DFT results

| formula | space group | system | theory | remark | result |
|---|---|---|---|---|---|
| Ge2Sb2Te5 | Cm | neutral point defect V_Sb (site 1 of 2), 36-atom cell, chemical potentials of the pure elements | PBE | doubtful | formation energy E_f 1.12 eV |
| AgCuNa6O4 | R-3 | - | MACE-MPA-0 (machine-learned potential) | - | cell volume per atom 15.8 Å^3/atom |